crystal & symmetry & case & method & remark & result \\
\hline
ZnY₂N₂S & R3̄m, no. 166 & - & r²SCAN & - & formation energy -1.61 eV/atom \\
cesium thorate & C2/m, no. 12 & - & Slack's formula on r²SCAN's elastic constants & - & lattice thermal conductivity estimated with the Slack equation at 300 K 1.0 W/m-K \\
Pt₂Cu₇Al₇ intermetallic & C2/m, no. 12 & - & r²SCAN & - & magnetization M 0.00 μB/atom \\
Hg2Ta2O7 & Imma & - & r²SCAN, of the electrons alone, at long wavelengths & - & refractive index 2.476; double refraction 0.097 \\
GaSr₂SbO₆ & R3, no. 146 & - & HSE06 & - & formation energy -2.22 eV/atom \\
RbInO2 & P63/mmc & - & r²SCAN+rVV10 & - & cell volume per atom 15.3 Å3/atom \\
strontium zinc phosphide (SrZn₂P₂) & P3̄m1, no. 164 & - & r²SCAN & - & electron density-of-states effective mass 1.24 m_e; m*e along the lightest axis 0.25 m_e; effective electron mass mn* in the direction of largest mass 1.46 m_e; energy separation to the next conduction band at the CBM 2.19 eV; density of states effective mass of holes mdh 0.74 m_e; minimum eigenvalue of the hole effective-mass tensor 0.30 m_e \\
lanthanum diselenide & P2₁/c, no. 14 & - & r²SCAN & - & density ρ 6.23 g/cc; E_hull (compound itself excluded from the hull) -7 meV/atom; cohesive energy 5.02 eV/atom \\
cadmium phosphorus triselenide & R3̄, no. 148 & - & HSE06 & - & calculated direct gap Eg^dir 2.43 eV \\
Sr2ZnSi2O7 & P-421m & - & r²SCAN & - & effective hole mass mh* along the direction of largest mass 3.60 m_e; separation ΔE between the top valence band and the next lower band at the hole band edge 0.43 eV; minimum energy separation to the next conduction band for states near the CBM 1.86 eV; minimum energy spacing between the highest and second-highest valence bands near the band edge 0.14 eV; abs(Ec↑ − Ec↓) 0.00 eV; energy separation between the VBM and the opposite-spin valence band edge 0.00 eV \\
Ti3Ni3Sb4 & I-43d & - & r²SCAN & - & calculated energy gap 0.40 eV \\
protactinium platinum phosphide (PaPtP) & P3m1, no. 156 & - & r²SCAN & - & calculated energy gap 0.34 eV \\
potassium aluminate & Ima2, no. 46 & - & r²SCAN+rVV10 & without LO-TO splitting & highest optical phonon frequency at Γ 909 cm^-1 \\
V4WO13 & Pm & - & r²SCAN & without LO-TO splitting & highest optical phonon frequency at Γ 1027 cm^-1 \\
gold thallium silicide (Au₃TlSi) & Pm3̄m, no. 221 & - & r²SCAN & - & density ρ 12.00 g/cc; cohesive energy 3.36 eV/atom; N(EF) 0.135 per eV per atom \\
LiMo₂Al₅ intermetallic & P4/mmm, no. 123 & - & r²SCAN & - & cell volume per atom 14.6 Å3/atom \\
Ga3GeS3 & R-3m & - & r²SCAN+D4 & - & magnetization M 0.00 μB/atom \\
Re2Pt & Pnma & - & r²SCAN & - & density ρ 21.44 g/cc; E_hull (compound itself excluded from the hull) 80 meV/atom; cohesive energy 6.98 eV/atom; N(EF) 0.61 per eV per atom \\
lanthanum lutetium yttrium antimonide (La₂LuYSb₂) & P4̄m2, no. 115 & - & r²SCAN & - & calculated energy gap 0.00 eV \\
HfVP & I4/mmm & - & PBEsol & - & formation energy -1.12 eV/atom \\
strontium arsenide (SrAs) & P6₃/mmc, no. 194 & - & r²SCAN & - & density ρ 4.35 g/cc; E_hull (compound itself excluded from the hull) 19 meV/atom; cohesive energy 3.61 eV/atom \\
magnesium hafnium nitride (MgHf₂N₃) & P3̄m1, no. 164 & wavelength: 633, thickness: 10 & PBEsol, from the optical spectrum & - & free-carrier plasma frequency ωp 4.66 eV \\
Sc3AsO6 & I213 & - & r²SCAN, of the electrons alone, at long wavelengths & - & double refraction 0.000; refractive index 2.159 \\
Ni₃Ga₄ intermetallic & Cmmm, no. 65 & - & a learned potential, Reuss's bound at 300 K, on a structure that the potential relaxed and DFT didn't & - & MLIP-predicted bulk modulus (Reuss average) at 300 K 134.5 GPa \\